{"formula": "WS2", "case": "sheet", "xc": "r2SCAN meta-GGA", "VBM depth below vacuum [eV]": 5.9}
{"formula": "SnSe", "case": "sheet", "xc": "RPBE", "VBM depth below vacuum [eV]": 4.6}
{"formula": "InSbSeTe2", "case": "sheet, at the lattice parameters of BiSbSeTe2", "xc": "revTPSS", "remark": "doubtful", "VBM depth below vacuum [eV]": 5.1}
{"formula": "GeSb2SeTe3", "case": "sheet, +1% uniaxial strain along the shortest lattice vector", "xc": "r²SCAN+rVV10", "remark": "doubtful", "VBM depth below vacuum [eV]": 6.0}
{"formula": "HfSSe", "case": "sheet", "xc": "r2SCAN meta-GGA", "remark": "doubtful", "VBM depth below vacuum [eV]": 6.1}
{"formula": "ordered InTe0.25Se0.625S0.125", "case": "sheet", "xc": "GGA-PBEsol", "VBM depth below vacuum [eV]": 5.8}
{"formula": "MoSTe", "case": "sheet, -1% uniaxial strain along the shortest lattice vector", "xc": "HSE06@PBE", "remark": "doubtful", "VBM depth below vacuum [eV]": 6.0}
{"formula": "AlGa5Se6", "case": "sheet, -0.75% biaxial strain in its plane", "xc": "r2SCAN meta-GGA", "remark": "doubtful", "VBM depth below vacuum [eV]": 6.1}
{"formula": "PbCl2", "case": "sheet, +1% uniaxial strain along a shortest lattice vector", "xc": "HSE06 hybrid DFT", "VBM depth below vacuum [eV]": 7.9}
{"formula": "WSTe", "case": "sheet", "xc": "PW91+SOC", "remark": "doubtful", "VBM depth below vacuum [eV]": 4.3}
{"formula": "BiSbSe3", "case": "sheet, biaxial strain ε_∥ = +2.4%", "xc": "r2SCAN meta-GGA", "remark": "doubtful", "VBM depth below vacuum [eV]": 6.1}
{"formula": "Tl2ClI", "case": "sheet, +1.5% biaxial strain in its plane", "xc": "rSCAN", "remark": "doubtful", "VBM depth below vacuum [eV]": 5.3}